Relaxed structures from a DFT study of the aqueous equilibrium [Y(SO4)(H2O)7]⁺ + SO4²⁻ ⇌ [Y(SO4)2(H2O)6]⁻ + H2O; ligand, in any protonation state: sulfate

They can include metastable forms and fragments. Learned potentials proposed many of the starting structures.

A dissolved species (12 H, 14 O, 2 S and 1 Y atoms, charge -1, singlet), relaxed in B3LYP-D4 in a continuum of water:
29
pbc="F F F"
Y -0.022 0 0.049
O -2.201 0.614 0.485
S -2.983 1.79 -0.064
O -3.225 1.524 -1.504
O -4.232 1.94 0.682
O -2.109 2.993 0.09
O 1.508 -3.187 0.967
S 1.997 -2.123 1.897
O 0.964 -1.015 1.87
O 3.268 -1.553 1.383
O 2.136 -2.632 3.261
O 2.316 0.705 0.133
O -1.319 -0.387 -1.98
O 0.122 2.077 -1.226
O -1.098 -2.147 0.451
O -0.03 1.803 1.684
O 1.217 -1.636 -1.279
H -0.704 2.455 1.395
H 2.743 0.931 -0.708
H -0.392 -2.793 0.666
H -0.003 1.976 -2.183
H -0.852 -0.311 -2.826
H 1.452 -2.376 -0.668
H -1.579 -2.518 -0.306
H 2.06 -1.314 -1.635
H -0.625 2.647 -0.919
H 2.845 -0.034 0.522
H 0.8 2.298 1.769
H -2.055 0.275 -2.008

A dissolved species (14 H, 15 O, 2 S and 1 Y atoms, charge -1, singlet), relaxed in B3LYP-D4 in a continuum of water:
32
pbc="F F F"
Y 0.15 0.238 -0.367
O -2.329 0.233 -0.26
S -3.359 -0.072 0.803
O -3.134 -1.47 1.262
O -4.704 0.093 0.242
O -3.129 0.873 1.932
O 1.825 -0.173 1.237
S 2.493 -1.373 1.865
O 3.211 -2.101 0.781
O 3.423 -0.921 2.905
O 1.427 -2.242 2.433
O -0.541 -1.8 0.643
O 1.255 0.949 -2.499
O -0.516 1.307 1.685
O 1.74 2.159 -0.051
O -0.987 -0.837 -2.262
O -0.935 2.284 -1.171
O 1.664 -1.477 -1.306
H 0.049 -2.076 1.389
H -1.477 -1.805 0.967
H 1.844 1.686 -2.269
H 1.847 0.203 -2.696
H -1.477 1.199 1.922
H 0.002 0.968 2.431
H 2.286 1.821 0.68
H 1.323 2.967 0.287
H -0.872 -0.412 -3.126
H -1.911 -0.665 -1.996
H -0.811 2.509 -2.106
H -1.866 2.005 -1.081
H 1.204 -2.256 -1.653
H 2.306 -1.815 -0.624

A dissolved species (10 H, 13 O, 2 S and 1 Y atoms, charge -1, singlet), relaxed in B3LYP-D4 in a continuum of water:
26
pbc="F F F"
Y -0.061 -0.1 0.106
O 0.176 2.127 -0.267
S -0.627 3.372 0.064
O -0.719 3.454 1.547
O -1.984 3.19 -0.519
O 0.043 4.543 -0.499
O 1.929 -0.071 -1.017
S 2.876 -1.13 -1.552
O 2.112 -1.949 -2.531
O 3.294 -1.971 -0.398
O 4.025 -0.479 -2.181
O -0.399 -1.514 -1.764
O -1.506 -1.787 1.055
O -2.267 0.549 -0.538
O 1.407 -1.439 1.394
O -0.536 0.875 2.219
H 0.468 -1.804 -2.163
H -0.952 -2.305 -1.674
H -1.267 -2.194 1.903
H -2.441 -1.539 1.139
H -2.317 1.542 -0.622
H -2.599 0.181 -1.372
H 2.177 -1.759 0.847
H 1.103 -2.187 1.929
H -0.66 1.862 2.148
H -1.275 0.533 2.746

A dissolved species (8 H, 12 O, 2 S and 1 Y atoms, charge -1, singlet), relaxed in B3LYP-D4 in a continuum of water:
23
pbc="F F F"
Y 0.002 -0.066 0.089
O 0.85 0.037 -2.125
S 1.093 -1.443 -2.335
O 0.329 -2.049 -1.177
O 2.531 -1.73 -2.166
O 0.58 -1.897 -3.621
O -2.286 -0.64 -0.056
S -2.837 0.716 -0.449
O -1.578 1.462 -0.831
O -3.767 0.616 -1.566
O -3.442 1.351 0.737
O -0.1 -1.801 1.744
O 1.152 2.029 0.286
O 2.36 -0.649 0.438
O -0.983 0.964 2.092
H -0.53 1.763 2.405
H 1.93 2.15 -0.282
H 2.957 0.087 0.648
H -0.357 -1.527 2.639
H -1.909 1.242 1.905
H 0.678 -2.37 1.852
H 2.727 -1.063 -0.376
H 0.601 2.817 0.147

A dissolved species (10 H, 13 O, 2 S and 1 Y atoms, charge -1, singlet), relaxed in B3LYP-D4 in a continuum of water:
26
pbc="F F F"
Y -0.059 -0.099 0.103
O 0.187 2.128 -0.266
S -0.614 3.375 0.066
O -0.71 3.453 1.548
O -1.969 3.2 -0.523
O 0.064 4.545 -0.492
O 1.932 -0.079 -1.016
S 2.873 -1.144 -1.547
O 2.106 -1.96 -2.528
O 3.284 -1.987 -0.392
O 4.028 -0.501 -2.175
O -0.403 -1.514 -1.765
O -1.5 -1.79 1.053
O -2.263 0.56 -0.538
O 1.4 -1.441 1.397
O -0.535 0.875 2.218
H 0.464 -1.806 -2.162
H -0.956 -2.304 -1.669
H -1.294 -2.124 1.941
H -2.446 -1.57 1.07
H -2.309 1.553 -0.626
H -2.602 0.19 -1.368
H 2.169 -1.768 0.85
H 1.088 -2.186 1.931
H -0.658 1.861 2.147
H -1.275 0.533 2.742

A dissolved species with 12 outer waters (38 H, 27 O, 2 S and 1 Y atoms, charge -1, singlet), relaxed in B3LYP-D4 in a continuum of water:
68
pbc="F F F"
Y 0.114 -0.549 -0.307
O -2.094 -1.061 -0.482
S -3.496 -1.017 0.038
O -4.013 -2.396 0.099
O -4.306 -0.199 -0.903
O -3.48 -0.388 1.385
O 1.9 -0.66 1.169
S 2.851 -1.682 1.706
O 3.575 -2.302 0.57
O 3.793 -0.995 2.62
O 2.072 -2.714 2.438
O -0.186 -2.729 0.899
O 1.842 0.865 -1.277
O -0.785 0.02 1.865
O 2.372 2.774 0.552
O -0.446 -0.709 -2.639
O -0.764 1.68 -0.696
O 1.586 -2.132 -1.388
H 0.555 -2.887 1.533
H -0.996 -2.748 1.432
H 2.002 1.616 -0.638
H 2.728 0.424 -1.33
H -1.762 -0.108 1.866
H -0.43 -0.467 2.658
H 3.132 2.324 0.984
H 1.626 2.748 1.186
H 0.155 -0.296 -3.275
H -1.373 -0.48 -2.93
H -0.377 2.099 -1.494
H -1.737 1.864 -0.767
H 1.064 -2.948 -1.575
H 2.341 -2.399 -0.82
O 4.613 1.346 1.347
H 5.397 1.753 1.745
H 4.412 0.553 1.895
O 2.339 0.654 4.393
H 2.115 1.455 3.894
H 2.916 0.139 3.788
O -3.379 2.385 -0.922
H -3.816 1.501 -0.965
H -3.453 2.637 0.026
O -2.896 -3.836 -2.09
H -3.295 -3.361 -1.327
H -3.001 -3.228 -2.837
O -2.341 2.635 -3.557
H -1.37 2.577 -3.449
H -2.68 2.763 -2.648
O 0.255 -1.191 4.035
H 0.897 -0.491 4.295
H 0.823 -1.866 3.608
O -2.943 -0.085 -3.412
H -3.467 -0.143 -2.585
H -2.806 0.881 -3.553
O 4.387 -0.141 -1.09
H 4.214 -0.98 -0.614
H 4.634 0.475 -0.369
O -0.228 2.73 1.831
H -0.327 1.792 2.102
H -0.416 2.648 0.872
O -0.2 -4.273 -1.408
H -1.109 -4.113 -1.75
H -0.242 -3.912 -0.497
O -3.328 2.437 1.862
H -2.376 2.602 1.995
H -3.397 1.464 1.757
O 0.507 2.461 -3.087
H 1.156 1.859 -2.655
H 0.939 3.328 -3.108

A dissolved species with 12 outer waters (34 H, 25 O, 2 S and 1 Y atoms, charge -1, singlet), relaxed in B3LYP-D4 in a continuum of water:
62
pbc="F F F"
Y 0.134 -0.451 1.222
O 0.207 1.843 1.192
S -0.687 2.964 1.65
O -0.961 2.765 3.1
O -1.958 2.865 0.884
O -0.018 4.247 1.409
O 1.937 -0.068 -0.202
S 2.986 -0.947 -0.88
O 2.253 -1.926 -1.73
O 3.732 -1.646 0.182
O 3.858 -0.095 -1.692
O -0.028 -2.237 -0.335
O -1.277 -2.07 2.255
O -1.975 0.153 0.324
O 1.855 -1.841 2.149
O 0.124 0.266 3.5
H 0.713 -2.235 -0.988
H -0.857 -2.509 -0.822
H -0.867 -2.958 2.299
H -1.626 -1.847 3.15
H -2.15 1.105 0.515
H -2.173 0.072 -0.643
H 2.649 -1.846 1.56
H 1.538 -2.771 2.159
H -0.183 1.202 3.54
H -0.506 -0.225 4.076
O -2.133 -3.054 -1.733
H -1.968 -2.57 -2.585
H -2.973 -2.701 -1.401
O 2.257 4.092 -0.218
H 1.473 4.213 0.361
H 1.934 3.468 -0.908
O 1.181 2.137 -1.883
H 1.64 1.869 -2.715
H 1.345 1.391 -1.269
O -2.559 0.445 -2.323
H -3.513 0.546 -2.458
H -2.195 1.374 -2.266
O 0.421 -4.157 1.645
H 0.302 -3.746 0.761
H 0.512 -5.11 1.505
O 2.66 1.07 -3.957
H 2.102 0.307 -4.222
H 3.213 0.692 -3.239
O 1.173 -1.317 -4.173
H 1.53 -1.947 -4.818
H 1.581 -1.572 -3.309
O -3.257 1.348 3.795
H -3.766 1.203 2.983
H -2.481 1.885 3.513
O -2.071 -0.957 4.592
H -2.348 -1.27 5.466
H -2.61 -0.15 4.381
O -1.461 2.859 -1.919
H -1.666 2.951 -0.964
H -0.502 2.615 -1.94
O -1.59 -1.558 -3.937
H -0.613 -1.476 -4.026
H -1.877 -0.743 -3.464
O 3.478 1.997 1.226
H 2.943 1.271 0.856
H 3.12 2.79 0.767
